According to DFT-r2SCAN, intermetallic PtCu₆Al₇ (P2/m) has an average nearest-neighbor distance at the 8-coordinate Pt site of 2.618 Å.